Calculated properties

Crystal	System	Method	Remark	Result
Co_Si substitution at the coincidence-site-lattice interface between tetragonal MoSi₂(110) and β-Si₃N₄(0001)	one solute atom per 0.53 nm², matched at 3:1 surface cells, rotated by 29.9°, Si3N4 strained by 3.1% and 2.8%	RPBE	not checked against measurements; an idealized interface, with no sites tried inside the Si3N4	min E_seg vs. substitutional solute in bulk MoSi₂ (E_seg < 0: segregation favored) -1.17 eV
substitutional C on Si sites at the MoSi₂(110)/TaN(0001) interface (tetragonal MoSi₂, N-terminated WC-type TaN)	one solute atom per 0.71 nm², matched at 4:9 surface cells, rotated by 0.1°, TaN strained by 2.8% and 2.5%	RPBE	not checked against measurements; an idealized interface, with no sites tried inside the TaN	min E_seg vs. substitutional solute in bulk MoSi₂ (E_seg < 0: segregation favored) -1.83 eV
Sb atom replacing Si at the coincident-lattice interface between tetragonal MoSi₂(110) and the N-terminated (0001̄) face of wurtzite AlN	substituting on the most open Si site, one solute atom per 0.71 nm², matched at 4:9 surface cells, rotated by 0.1°, AlN strained by -2.8% and -3.1%	DFT-r2SCAN	not checked against measurements; an idealized interface, with no sites tried inside the AlN	solute binding energy relative to a substitutional site in bulk MoSi₂, negative if bound -1.08 eV
Al substituting for Si at the coincidence interface of tetragonal MoSi2(110) with Ti-terminated TiN(111)	one solute atom per 0.71 nm², matched at 4:9 surface cells, rotated by 0.1°, TiN strained by 0.9% and 0.6%	DFT-r2SCAN	not checked against measurements; an idealized interface, with no sites tried inside the TiN	min E_seg vs. substitutional solute in bulk MoSi₂ (E_seg < 0: segregation favored) 0.03 eV
substitutional Sb on an Si site at the coincidence interface between tetragonal MoSi₂(110) and Ru(0001)	one solute atom per 1.24 nm², matched at 7:19 surface cells, rotated by 4.2°, Ru strained by 1.6% and 1.3%	RPBE	not checked against measurements; an idealized interface, with no sites tried inside the Ru	min E_seg vs. substitutional solute in bulk MoSi₂ (E_seg < 0: segregation favored) -0.45 eV
B on the Si site at the tetragonal MoSi₂(110)/O-terminated α-quartz SiO₂(0001) coincidence interface	substituting for Si 0.2 Å from the interface plane, towards the SiO2, one solute atom per 1.59 nm², matched at 9:7 surface cells, rotated by 19°, SiO2 strained by 4.4% and 4%	DFT-r2SCAN	not checked against measurements; an idealized interface, with no sites tried inside the SiO2; the partner has distorted; the solute relaxes over 1 Å off that site	solute binding energy relative to a substitutional site in bulk MoSi₂, negative if bound -1.15 eV
Ru_Mo at the (211) twin boundary in C11b MoSi₂	one solute atom per 0.85 nm²	DFT-PBEsol	not checked against measurements	min E_seg vs. substitutional solute in bulk MoSi₂ (E_seg < 0: segregation favored) -0.54 eV
substitutional Mn on an Mo site at the coincidence interface between tetragonal MoSi₂(110) and Ti(0001)	one solute atom per 0.71 nm², matched at 4:9 surface cells, rotated by 0.1°, Ti strained by 2.8% and 2.5%	DFT-r2SCAN	not checked against measurements; an idealized interface, with no sites tried inside the Ti	min E_seg vs. substitutional solute in bulk MoSi₂ (E_seg < 0: segregation favored) -0.80 eV
Co in place of Mo at the coincidence heterointerface of tetragonal MoSi₂(110) and Si-terminated zinc-blende (3C) SiC(111)	substituting for Mo 1.3 Å from the interface plane, one solute atom per 0.71 nm², matched at 4:9 surface cells, rotated by 0.1°, SiC strained by -2% and -2.3%	DFT-r2SCAN	not checked against measurements; an idealized interface, with no sites tried inside the SiC	solute binding energy relative to a substitutional site in bulk MoSi₂, negative if bound -1.74 eV